Relaxed structures from a DFT study of gaseous Cu(MeCp)2; name: bis(methylcyclopentadienyl)copper

They can include metastable forms and fragments. An ion may have rearranged or come apart. Learned potentials proposed many of the starting structures.

The neutral form of Cu(MeCp)2 (12 C, 1 Cu and 14 H atoms, doublet), relaxed in ωB97X-D3(BJ):
27
pbc="F F F"
Cu 0.383 1.015 -0.341
C -0.801 0.017 2.132
C -1.673 0.15 1.033
C -2.653 -0.864 0.531
C -1.459 1.461 0.448
C -0.438 2.111 1.206
C -0.039 1.191 2.248
H -0.692 -0.88 2.743
H -2.613 -0.943 -0.567
H -2.456 -1.858 0.959
H -3.685 -0.579 0.8
H -2.115 1.932 -0.286
H -0.17 3.166 1.154
H 0.75 1.378 2.978
C 2.224 -0.245 -0.38
C 1.185 -0.97 -1.002
C 0.638 -2.303 -0.576
C 0.747 -0.195 -2.133
C 1.555 0.975 -2.23
C 2.442 0.969 -1.124
H 2.761 -0.546 0.52
H 1.235 -3.132 -0.992
H -0.398 -2.435 -0.922
H 0.642 -2.402 0.521
H -0.042 -0.488 -2.827
H 1.482 1.748 -2.996
H 3.19 1.729 -0.896

The cation of Cu(MeCp)2 (12 C, 1 Cu and 14 H atoms, charge +1, triplet), relaxed in ωB97X-D3(BJ):
27
pbc="F F F"
Cu -0.462 0.101 -0.195
C -0.12 0.045 1.967
C 0.035 1.407 1.52
C 1.258 2.252 1.665
C -1.222 1.815 0.955
C -2.133 0.738 1.068
C -1.446 -0.365 1.699
H 0.654 -0.551 2.45
H 1.226 2.779 2.634
H 2.173 1.642 1.651
H 1.318 3.014 0.875
H -1.435 2.797 0.533
H -3.173 0.737 0.741
H -1.881 -1.337 1.931
C -0.762 -1.382 -1.792
C 0.567 -1.539 -1.267
C 1.138 -2.775 -0.654
C 1.262 -0.295 -1.487
C 0.385 0.596 -2.146
C -0.877 -0.081 -2.337
H -1.538 -2.148 -1.786
H 1.596 -3.396 -1.443
H 1.924 -2.536 0.076
H 0.361 -3.379 -0.166
H 2.296 -0.093 -1.207
H 0.616 1.614 -2.464
H -1.758 0.34 -2.821

The anion of Cu(MeCp)2 (12 C, 1 Cu and 14 H atoms, charge -1, singlet), relaxed in ωB97X-D3(BJ):
27
pbc="F F F"
Cu 0.576 1.229 -0.028
C -0.942 -0.024 2.274
C -1.59 0.314 1.069
C -2.438 -0.594 0.218
C -1.273 1.682 0.779
C -0.41 2.162 1.834
C -0.219 1.102 2.747
H -0.953 -1.017 2.733
H -1.94 -0.842 -0.736
H -2.641 -1.543 0.742
H -3.413 -0.135 -0.029
H -1.78 2.304 0.034
H -0.063 3.191 1.956
H 0.409 1.135 3.642
C 2.111 -0.19 -0.598
C 1.187 -1.111 -1.163
C 0.771 -2.425 -0.556
C 0.671 -0.529 -2.345
C 1.249 0.75 -2.523
C 2.149 0.98 -1.442
H 2.756 -0.381 0.264
H 1.642 -3.028 -0.241
H 0.194 -3.027 -1.278
H 0.137 -2.273 0.335
H -0.099 -0.978 -2.981
H 1.047 1.443 -3.344
H 2.862 1.805 -1.363

The neutral form of Cu(MeCp) (6 C, 1 Cu and 7 H atoms, singlet), relaxed in ωB97X-D3(BJ):
14
pbc="F F F"
Cu -1.811 0.132 -0.489
C -0.248 -1.097 0.418
C 0.186 0.268 0.419
C 0.619 1.062 1.622
C 0.25 0.695 -0.946
C -0.131 -0.402 -1.783
C -0.439 -1.511 -0.94
H -0.355 -1.727 1.302
H 1.694 0.919 1.827
H 0.453 2.14 1.473
H 0.068 0.757 2.526
H 0.59 1.675 -1.286
H -0.144 -0.401 -2.874
H -0.731 -2.508 -1.271

The cation of Cu(MeCp) (6 C, 1 Cu and 7 H atoms, charge +1, doublet), relaxed in ωB97X-D3(BJ):
14
pbc="F F F"
Cu -1.443 0.424 -1.236
C 0.759 0.017 -0.96
C 0.197 0.371 0.335
C 0.649 1.48 1.213
C -0.827 -0.615 0.658
C -0.866 -1.547 -0.376
C 0.134 -1.148 -1.396
H 1.572 0.548 -1.458
H -0.156 1.838 1.87
H 1.067 2.317 0.636
H 1.456 1.1 1.867
H -1.406 -0.641 1.582
H -1.491 -2.441 -0.425
H 0.355 -1.704 -2.309

The anion of Cu(MeCp) (6 C, 1 Cu and 7 H atoms, charge -1, doublet), relaxed in ωB97X-D3(BJ):
14
pbc="F F F"
Cu 0.68 -1.777 0.753
C -0.976 -0.393 -0.633
C -0.208 0.272 0.365
C -0.747 0.997 1.571
C 1.156 0.267 -0.076
C 1.211 -0.389 -1.343
C -0.102 -0.794 -1.679
H -2.055 -0.565 -0.589
H -1.049 2.034 1.329
H 0.007 1.05 2.374
H -1.631 0.483 1.984
H 1.989 0.755 0.437
H 2.114 -0.573 -1.929
H -0.388 -1.367 -2.565
